DFT results

With r2SCAN+rVV10, we obtain for ordered CuGe<sub>0.5</sub>Si<sub>0.5</sub>Te<sub>2</sub> (Fmm2) a reflectivity at 450 nm of 41 %, a reflectivity at 550 nm of 37 %, a reflectivity at 633 nm of 36 % and a reflectivity at 650 nm of 36 %.
With r²SCAN, we obtain for Au12 Ca2 Zn5 (R-3m) a reflectivity at 450 nm of 61 %, a reflectivity at 550 nm of 77 %, a reflectivity at 633 nm of 81 % and a reflectivity at 650 nm of 81 %.
Calculations on Au3 La4 Pd1 (Pmm2) with r²SCAN yield a reflectivity at 450 nm of 40 %, a reflectivity at 550 nm of 53 %, a reflectivity at 633 nm of 59 % and a reflectivity at 650 nm of 60 %.
With r²SCAN, we obtain for LaAl2 (Imma) a reflectivity at 450 nm of 58 %, a reflectivity at 550 nm of 58 %, a reflectivity at 633 nm of 56 % and a reflectivity at 650 nm of 55 %.
Calculations on Ga1 Nb1 V2 (P4/mmm) with r²SCAN yield a reflectivity at 450 nm of 54 %, a reflectivity at 550 nm of 58 %, a reflectivity at 633 nm of 56 % and a reflectivity at 650 nm of 56 %.
With r²SCAN, we obtain for N2 Pd1 Y2 (I4/mmm) a reflectivity at 450 nm of 23 %, a reflectivity at 550 nm of 36 %, a reflectivity at 633 nm of 45 % and a reflectivity at 650 nm of 47 %.
With r²SCAN, we obtain for Ba2 Rh2 Sn1 (C2/c) a reflectivity at 450 nm of 46 %, a reflectivity at 550 nm of 50 %, a reflectivity at 633 nm of 53 % and a reflectivity at 650 nm of 53 %.
Calculations on Ga2 Ge3 La3 (Cmcm) with r²SCAN yield a reflectivity at 450 nm of 50 %, a reflectivity at 550 nm of 49 %, a reflectivity at 633 nm of 49 % and a reflectivity at 650 nm of 49 %.
Calculations on ordered ZnGa<sub>2.5</sub>Al<sub>2.5</sub> (C2/m) with r²SCAN yield a reflectivity at 450 nm of 88 %, a reflectivity at 550 nm of 86 %, a reflectivity at 633 nm of 85 % and a reflectivity at 650 nm of 85 %.
With r²SCAN, we obtain for CaIrZnIn (Cmc21) a reflectivity at 450 nm of 51 %, a reflectivity at 550 nm of 58 %, a reflectivity at 633 nm of 61 % and a reflectivity at 650 nm of 61 %.
Calculations on Sr3LaY3Te8 (R-3m) with r2SCAN+rVV10 yield a reflectivity at 450 nm of 29 %, a reflectivity at 550 nm of 22 %, a reflectivity at 633 nm of 18 % and a reflectivity at 650 nm of 17 %.
Calculations on Fe2 Ge1 O9 Sr3 (P-3m1) with r2SCAN+U yield a reflectivity at 450 nm of 25 %, a reflectivity at 550 nm of 15 %, a reflectivity at 633 nm of 19 % and a reflectivity at 650 nm of 22 %.